Simulation summary

1. In$_6$GaSb$_7$ (P1, No. 1), neutral vacancy on the antimony sublattice (site 1 of 7), 28-atom cell: DFT-PBEsol average outward relaxation of the first-neighbor shell around the defect -0.263 Å, largest displacement magnitude among host-lattice atoms 1.171 Å
2. Sr$_3$GaO (Pm$\bar{3}$m, No. 221), neutral strontium on the gallium site, 40-atom cell: DFT-r2SCAN average outward relaxation of the first-neighbor shell around the defect 0.222 Å, largest displacement magnitude among host-lattice atoms 0.222 Å
3. Mn7Fe (Fm-3m), neutral Mn vacancy (next to 12 Mn), 32-atom cell: DFT-PBEsol average outward relaxation of the first-neighbor shell around the defect -0.073 Å, largest displacement magnitude among host-lattice atoms 0.073 Å
4. La$_2$Ni$_4$GaSi$_3$ (P$\bar{4}$m2, No. 115), neutral lanthanum on the nickel site (site 3 of 3), 30-atom cell: DFT-r2SCAN average outward relaxation of the first-neighbor shell around the defect 0.406 Å, largest displacement magnitude among host-lattice atoms 0.498 Å
5. Mo$_5$RuPtAl (Pmm2, No. 25), neutral platinum on the molybdenum site (site 3 of 3), 32-atom cell: DFT-r2SCAN average outward relaxation of the first-neighbor shell around the defect 0.014 Å, largest displacement magnitude among host-lattice atoms 0.123 Å
6. ordered Hf$_{1.5}$Ti$_{0.5}$Pd (P4mm, No. 99), neutral vacancy on the palladium sublattice (13-fold site), 24-atom cell: DFT-r2SCAN average outward relaxation of the first-neighbor shell around the defect -0.029 Å, largest displacement magnitude among host-lattice atoms 0.074 Å
7. ScPt2Zn3 (P6/mmm), neutral Zn-on-Pt antisite, 36-atom cell: DFT-r2SCAN average outward relaxation of the first-neighbor shell around the defect 0.053 Å, largest displacement magnitude among host-lattice atoms 0.200 Å
8. TiNbCo8Al2 (P3m1), neutral Ti-on-Al antisite (next to 3 Al, 12 Co and 1 Ti), 36-atom cell: DFT-r2SCAN (remark: doubtful) average outward relaxation of the first-neighbor shell around the defect 0.011 Å, largest displacement magnitude among host-lattice atoms 0.084 Å
9. Cr$_3$Mn$_3$O$_8$ (C2/m, No. 12), neutral vacancy on the oxygen sublattice (site 2 of 3), 28-atom cell: DFT-r2SCAN (remark: not the ground state) average outward relaxation of the first-neighbor shell around the defect -0.061 Å, largest displacement magnitude among host-lattice atoms 0.179 Å
10. CaPd$_6$In$_6$ (C2/m, No. 12), neutral palladium on the indium site (14-fold site), 26-atom cell: DFT-r2SCAN average outward relaxation of the first-neighbor shell around the defect -0.049 Å, largest displacement magnitude among host-lattice atoms 0.221 Å
11. Rb4Fe2S5 (P-1), neutral Rb vacancy (next to 6 S), 44-atom cell: DFT-PBEsol (remark: not the ground state) average outward relaxation of the first-neighbor shell around the defect 0.109 Å, largest displacement magnitude among host-lattice atoms 0.438 Å
12. ordered Ta$_{0.125}$Nb$_{0.875}$As$_{0.125}$P$_{0.875}$ (P2, No. 3), neutral tantalum on the niobium site (site 1 of 5), 32-atom cell: DFT-r2SCAN average outward relaxation of the first-neighbor shell around the defect -0.004 Å, largest displacement magnitude among host-lattice atoms 0.006 Å
13. Y8GeSe3S3 (R-3m), neutral Y vacancy (5-fold site), 30-atom cell: DFT-r2SCAN average outward relaxation of the first-neighbor shell around the defect -0.009 Å, largest displacement magnitude among host-lattice atoms 0.054 Å
14. BaCeI$_4$ (C2/c, No. 15), neutral cerium on the barium site, 24-atom cell: DFT-PBEsol average outward relaxation of the first-neighbor shell around the defect -0.114 Å, largest displacement magnitude among host-lattice atoms 0.194 Å
15. Zr$_4$GaSnN$_2$ (P$\bar{6}$m2, No. 187), neutral zirconium on the gallium site, 32-atom cell: DFT-r2SCAN average outward relaxation of the first-neighbor shell around the defect 0.035 Å, largest displacement magnitude among host-lattice atoms 0.153 Å
16. ordered Mg$_{0.25}$Zn$_{0.75}$Cu (P4/mmm, No. 123), neutral vacancy on the zinc sublattice (site 3 of 3), 32-atom cell: DFT-r2SCAN average outward relaxation of the first-neighbor shell around the defect -0.139 Å, largest displacement magnitude among host-lattice atoms 0.139 Å